| crystal | space group | case | functional | electron affinity [eV] |
|---|---|---|---|---|
| perovskite SrHfS3 | Pnma | (100) surface, 14.1 Å film | HISS+SOC | 4.08 |
| RbLi2F3 | I4/mmm | (100) surface, 7.7 Å film | hybrid DFT (HSE06) | 0.77 |
| HfSn2S2Se4 | C2/m | sheet, 1 layer | HLE17 | 6.77 |
| bismuth indium gallium sulfide BiIn2GaS6 | P21/m | (010) slab, 3.8 Å film | hybrid DFT (HSE06) | 3.73 |